Calculated properties

Nb4Ru4CN3 [Pmm2] by HSE06 → density of states N(E) averaged over approximately E_F ± 0.4 eV 0.350 states/eV per atom
Ba2SrTi3O9 [Amm2], -1.5% biaxial strain in the (010) plane by MACE-MPA-0 (machine-learned potential) → volume 13 Å³/atom
K2VFCl4 [P4/mmm] by rSCAN → volume 25 Å³/atom
Sc6Zn6SnPb2 [C2/m], at 9 GPa by PBEsol → volume 17 Å³/atom
C5FeO5 [C2/c], -1% biaxial strain in the (001) plane by HSE06+D3 → calculated lowest direct bandgap 4.939 eV, strain energy per atom 0.295 meV atom⁻¹, mean in-plane normal stress in the tension-positive convention -0.135 GPa
W7Ni [I4/mmm] by vdW-DF3-opt1 (remark: doubtful: the average over energy may be far from the value at the Fermi level itself, and can even change the other way) → density of states N(E) averaged over approximately E_F ± 0.2 eV 0.698 states/eV per atom
Rb3NbSe2Te2 [Fmm2] by PBEsol → ΔH_f -0.9 eV/atom
Rb4F3Br [Pmmm] by vdW-DF-cx → volume 28 Å³/atom